DFT results

## Zn_Sn–V_S complex in free-standing monolayer 1T-SnS2
r2SCAN+rVV10 results
most stable charge with Fermi level in mid gap: 0.00 e